Computed values

Compound; Symmetry; System; Theory; Result
GaPSe4; No. 82; (001)-plane biaxial strain: -2.4%; DFT-PBE; "lowest optical phonon at the zone centre (negative if imaginary) 50.28 cm⁻¹; mean electronic relative permittivity 7.287; long-wavelength refractive index (mean over directions) 2.700"
Hf2CaBaO6; No. 123; -; DFT-PBE; lowest optical phonon at the zone centre (negative if imaginary) -125.7 cm⁻¹